Within PBE, Te substituting for Br in matlockite-type SrFBr (space group P4/nmm) (1 in 8) is found to have a net μ<sub>spin</sub> per cell of 1 μB and a highest spin moment of any atom of 0.315 μB.